{"compound": "Pb2SnSTe2", "space_group": "P3m1", "method": "DFT (LDA)", "remark": "doubtful", "orientationally averaged effective hole mass (harmonic average) [mₑ]": 0.116}